[r2SCAN+SOC] ordered Sr₄.₅Ca₀.₅Si₃ (C2/m): DOS within ~0.4 eV of EF = 0.471 states/eV per atom
[PBEsol] GaNNb₂ (P6₃/mmc), point defect Zn_Ga, dopant: Zn, 25%: DOS within ~0.4 eV of EF = 0.482 states/eV per atom
[HSE06] iron(II,III) oxide (Fe₃O₄) (Amm2), point defect Cu_Fe (site 1 of 2), sublattice concentration 1/18: DOS within ~0.4 eV of EF = 0.008 states/eV per atom, net spin magnetization integrated over the cell = 3 μ_B, maximum site-projected spin moment = 4.115 μ_B
[optB88-vdW] Cu5Si2S7 (C2): DOS within ~0.4 eV of EF = 0.436 states/eV per atom